amorphous InGaZnO4 (a-InGaZnO4), O atom (bonded to 2 In and 1 Ga; 3.94 Å from the defect) at an O vacancy holding two H (charge +2; as one H on metal and a hydroxyl; the missing O was bonded to 3 In; nearest metals In at 2.0 Å, In at 2.1 Å, In at 2.3 Å, Zn at 3.1 Å and In at 3.2 Å) by HSE06 on r²SCAN geometries (remark: such values missed their lab check; a learned potential made the glass; the sign means little, as η is near 1) => ¹⁷O quadrupolar coupling constant C_Q 3.62 MHz
amorphous In-Ga-Zn oxide (In:Ga:Zn = 4:2:3), O atom (bonded to 4 In; 2.52 Å from the defect) at interstitial H (charge -1; as H on metal; nearest metals In at 1.9 Å, In at 1.9 Å, Ga at 2.8 Å, Ga at 2.9 Å and In at 3.2 Å) by LAK on r²SCAN geometries (remark: such values missed their lab check; a learned potential made the glass; usually not the lowest form at this charge) => ¹⁷O quadrupolar coupling constant C_Q -1.76 MHz